Calculated properties

a mean-field microkinetic model on rev-vdW-DF2 (worse than guessing on published processes) run on thermal ALD of TiSi2 on Si/Ti-terminated C54-TiSi2(131) (axes a < b < c) from TiCl4, then SiH2Cl2, doses: 10 Pa for 2 s then 100 Pa for 10 s, with 5 s purges (remark: this model missed its lab check; some by-products' volatility is assumed; whether it grows is reversed if a metal atom can join or leave the film with one halogen; saturation is unsure, as dense layers rebuild the surface; no growth of TiSi2; that may be false, as this functional puts deposition too far uphill) finished: net Si GPC at 400 °C = 0.0060 atoms/nm², net Ti GPC at 400 °C = 0.00 atoms/nm²